Simulation summary

PBE run on rhombohedral MgGeTiSnO₆ (space group R3, no. 146) finished: electron band mass = 0.74 m_e
HSEsol run on monoclinic Ga₇AlP₆Sb₂ (space group Pm, no. 6) finished: theoretical maximum gap around the Fermi energy = 0.800 eV, theoretical occupied-unoccupied gap = 0.800 eV
r²SCAN run on WMoN2 (space group P3m1), (11-20) surface, 4.2 Å film (remark: doubtful: it includes the strain energy of another functional's geometry) finished: surface energy per unit area = 2.63 J/m²
PET-OMat-S (machine-learned potential) run on trigonal Na₁₂Zn₂SeS₇ (space group P3m1, no. 156) finished: E_form = -1.05 eV/atom
MACE-MPA-0 (machine-learned potential) run on cubic CsRbGeF₆ (space group F4̄3m, no. 216), neutral cesium on the rubidium site, 36-atom supercell, elemental reference states finished: formation energy E_f = -0.10 eV
PET-OMat-S (machine-learned potential) run on monoclinic SiGe (space group P2₁/m, no. 11), neutral silicon on the germanium site (next to 1 Ge and 3 Si), +2% biaxial strain in the (001) plane (cubic {110}), 64-atom supercell, Ge-rich conditions finished: formation energy E_f = -0.02 eV
PET-OMat-S+D3(BJ) (machine-learned potential) run on tetragonal Na₄Ag₄SeSTe₂ (space group I4mm, no. 107), neutral vacant sodium site (next to 4 Ag, 1 Se and 4 Te), 24-atom supercell, elemental reference states finished: formation energy E_f = 1.96 eV
PBE0@PBE run on tetragonal MgPbO₂ (space group P4mm, no. 99), 2D form, 1-layer slab (remark: doubtful) finished: E_vac − E_CBM = 1.55 eV
HSE06 run on Hf₃S₅Te, 2D form finished: theoretical maximum gap around the Fermi energy = 0.718 eV, theoretical occupied-unoccupied gap = 0.718 eV
r²SCAN run on hexagonal Li₆CuAl (space group P6̄m2, no. 187), silver atom occupying a lithium lattice site (site 1 of 2), Ag doping level: 8.33% finished: DOS within ~0.4 eV of EF = 0.341 states/eV per atom
MS2 run on tetragonal ScTaO₄ (scandium orthotantalate) (space group I4₁md, no. 109), neutral tantalum on the scandium site, 36-atom supercell (remark: doubtful: the moment doesn't fit the electron count, so bands are partly filled on this k-mesh) finished: total magnetic moment per cell = 1.704 μB, maximum local spin moment = 0.406 μB
PBEsol run on LiPdAl2 (space group Fm-3m), Mn substituting for Li, 1 in 8 finished: DOS within ~0.4 eV of EF = 0.279 states/eV per atom
PBE run on C54 titanium disilicide, (001) surface plane, film 10.7 angstroms in thickness finished: DOS within ~0.2 eV of EF = 0.616 states/eV per atom
PBE run on marcasite-type ruthenium diantimonide, iron atom occupying a ruthenium lattice site, doped with 12.5% iron and biaxially strained by -2.4% in the (001) plane (remark: doubtful: the moment doesn't fit the electron count, so bands are partly filled on this k-mesh) finished: total magnetic moment per cell = 0.580 μB, maximum local spin moment = 0.802 μB
r²SCAN run on Hg3Zn2CdS3Se3 (space group P31m), (10-10) surface, 18.5 Å film finished: theoretical minimum direct band gap = 1.026 eV
HSE06@PBE run on orthorhombic calcium dichloride (space group Pnnm, no. 58), (010) surface plane, film 9.7 angstroms in thickness finished: E_vac − E_CBM = 2.04 eV